K₃MoNaO₈W (P3m1) by MACE-MPA-0 (machine-learned potential) (remark: without LO-TO splitting) → highest zone-center phonon frequency 886 cm⁻¹
CsKGaInCl6 (R3) by r²SCAN+D3(BJ) → mean electronic relative permittivity 3.534, long-wavelength refractive index (mean over directions) 1.880